Simulation summary

compound; case; functional; remark; initial-state Zr 3d core-level binding energy shift relative to the pristine crystal for an atom 2.0 Å from the defect center [eV]; initial-state Zr 3d core-level binding energy shift relative to the pristine crystal for an atom 3.9 Å from the defect center [eV]; initial-state Zr 3d core-level binding energy shift relative to the pristine crystal for an atom 4.6 Å from the defect center [eV]
m-zirconia; substitutional Nb on the Zr site neighboring an interstitial F atom, net charge 0 e; DFT-r2SCAN; such values missed their lab check, which had only other elements; 0.05; 0.11; 0.21